{"formula": "hexagonal Ti5Si3", "case": "Au dopant on a Ti site (Au(Ti)) (15-fold site), 1 in 20", "xc": "r2SCAN+SOC", "substitution energy [eV]": 1.4}
{"formula": "tetragonal MgLa2Cu4Si3", "sg": "P-4m2", "case": "In dopant on a Mg site (In(Mg)), 1 in 4", "xc": "DFT (LDA)", "remark": "doubtful: it includes the strain energy of another functional's geometry", "substitution energy [eV]": -0.5}
{"formula": "orthorhombic Cs2PdTe2", "sg": "Pbam", "case": "Au dopant on a Pd site (Au(Pd)), 1 in 8", "xc": "DFT-r2SCAN", "substitution energy [eV]": 0.8}
{"formula": "trigonal MoVSe2Te2", "sg": "P3m1", "case": "Cr dopant on a vanadium site (Cr(V)), 1 in 4", "xc": "rVV10", "substitution energy [eV]": 0.8}
{"formula": "Ba2ScPd4Sb3", "sg": "C222", "case": "Rb substituting for Ba, 1 in 6", "xc": "DFT-PBEsol", "substitution energy [eV]": 1.9}
{"formula": "delafossite CuInO2", "case": "Gd dopant on an In site (Gd(In)), 1 in 7", "xc": "SevenNet-l3i5 (machine-learned potential)", "substitution energy [eV]": -4.5}
{"formula": "tetragonal TiTa2", "sg": "I4/mmm", "case": "Sn dopant on a Ta site (Sn(Ta)), 1 in 18", "xc": "DFT-HSE06", "remark": "doubtful: it includes the strain energy of another functional's geometry", "substitution energy [eV]": -1.7}
{"formula": "rhombohedral BaHf4S8", "sg": "R-3m", "case": "N dopant on a S site (N(S)) (site 2 of 2), 1 in 16", "xc": "optPBE-vdW", "remark": "doubtful: it includes the strain energy of another functional's geometry", "substitution energy [eV]": 0.0}
{"formula": "cubic Ag3Sn", "sg": "Pm-3m", "case": "Cd dopant on an Ag site (Cd(Ag)), 1 in 24", "xc": "DFT-r2SCAN", "substitution energy [eV]": 0.0}
{"formula": "tetragonal In4Sn5", "sg": "I4/mmm", "case": "Pb dopant on a Sn site (Pb(Sn)) (next to 8 In and 4 Sn), 1 in 15", "xc": "DFT-HSE06", "remark": "doubtful: it includes the strain energy of another functional's geometry", "substitution energy [eV]": -0.1}
{"formula": "cubic TaMo15", "sg": "Pm-3m", "case": "Nb dopant on a Mo site (Nb(Mo)) (site 2 of 4), 1 in 30", "xc": "DFT-r2SCAN", "substitution energy [eV]": -0.4}
{"formula": "MgLa2Zn3Al4", "sg": "C222", "case": "Sn substituting for Al (site 1 of 3), 1 in 12", "xc": "DFT-r2SCAN", "substitution energy [eV]": 0.1}
{"formula": "orthorhombic MgCuSb", "sg": "Cmc21", "case": "Sn dopant on a Sb site (Sn(Sb)), 1 in 8", "xc": "DFT-PBEsol", "substitution energy [eV]": 0.1}
{"formula": "rhombohedral Ca2RuZn3", "sg": "R-3m", "case": "Zr dopant on a Ca site (Zr(Ca)), 1 in 8", "xc": "DFT-r2SCAN", "substitution energy [eV]": 0.0}
{"formula": "rhombohedral La8As3P3N", "sg": "R-3m", "case": "S dopant on a P site (S(P)), 1 in 6", "xc": "DFT-PBEsol", "substitution energy [eV]": -1.5}
{"formula": "Cu3SbS4", "sg": "Pmn21", "case": "Co substituting for Cu (site 1 of 2), 1 in 12", "xc": "DFT-r2SCAN", "substitution energy [eV]": 0.5}
{"formula": "wurtzite AlN", "sg": "P63mc", "case": "Ru substituting for Al, 1 in 36", "xc": "DFT-HSE06", "remark": "doubtful: it includes the strain energy of another functional's geometry", "substitution energy [eV]": 6.7}
{"formula": "orthorhombic Cs2Te3", "sg": "Immm", "case": "Sb dopant on a Te site (Sb(Te)) (4-fold site), 1 in 21", "xc": "r2SCAN+rVV10", "substitution energy [eV]": 0.5}
{"formula": "orthorhombic Y2Ir3PtSi4", "sg": "C222", "case": "Sn dopant on a Si site (Sn(Si)) (site 3 of 3), 1 in 12", "xc": "SevenNet-l3i5 (machine-learned potential)", "substitution energy [eV]": 1.2}
{"formula": "tetragonal RhNiSi2", "sg": "P4mm", "case": "Cu dopant on a Ni site (Cu(Ni)), 1 in 8", "xc": "MACE-MPA-0 (machine-learned potential)", "substitution energy [eV]": 0.9}
{"formula": "Mg2La3Au3Sn", "sg": "Amm2", "case": "Ga substituting for Mg, 1 in 8", "xc": "PET-MAD-S 1.6 (machine-learned potential)", "substitution energy [eV]": -0.2}
{"formula": "triclinic Ba2LaRuO6", "sg": "P-1", "case": "Sr dopant on a La site (Sr(La)), 1 in 4", "xc": "DFT-PBEsol", "remark": "not the ground state", "substitution energy [eV]": 2.5}
{"formula": "monoclinic SrAuSbSe3", "sg": "P21/m", "case": "Y dopant on a Sr site (Y(Sr)), 1 in 4", "xc": "DFT-HSE06", "remark": "doubtful: it includes the strain energy of another functional's geometry", "substitution energy [eV]": 0.0}
{"formula": "tetragonal Mg2YPt9", "sg": "P4/mmm", "case": "Sn dopant on a Mg site (Sn(Mg)), 1 in 4", "xc": "DFT-r2SCAN", "substitution energy [eV]": 0.7}